DFT results

ScInGa2O6 [R3, no. 146] was studied in PBEsol, where its electron band mass equals 0.29 m_e.

Na4SnO4 [P-1] (+1% uniaxial strain along [001]) was studied in PBE, where its maximum first-shell bond length around oxygen equals 2.009 Å and its mean transverse strain ε_trans equals -0.295 %.

Ge3Si3N8 [C2] was studied in PBE, where its electron band mass equals 0.37 m_e.

CdI2-type TiTe2 (+2.4% uniaxial strain parallel to [1-100]) was studied in PBE+SOC, where its DOS within ~0.2 eV of EF equals 0.496 states/eV per atom and its average electron speed at the Fermi level equals 4.106 10⁵ m/s.

Na6STeCl2 [C2, no. 5] was studied in PET-OMat-S (machine-learned potential), where its volume equals 29.0 Å^3/atom.

TlScF4 [P4/mmm, no. 123] (uniaxially strained by +3% along [001], zero transverse strain) was studied in PBEsol, where its wavenumber of the lowest-lying optical phonon at the Brillouin zone centre (negative if imaginary) equals -66.00 1/cm, its ⟨ε∞⟩ equals 2.737, its polarization-averaged long-wavelength refractive index equals 1.655 and its birefringence (ne − no) equals -0.025.

PbHgSeTe [R3m, no. 160] was studied in PBEsol, where its volume equals 37.1 Å^3/atom.

TaNbCN [P3m1] (+2.4% uniaxial strain along [0001]) was studied in SCAN, where its calculated E_gap equals 0.00 eV.